Crystal  Symmetry  Method  Mean distance between the Sn site and its first-shell neighbors [Å]
Sn$_{2}$Si$_{3}$C$_{3}$  Pm  DFT-r2SCAN  2.574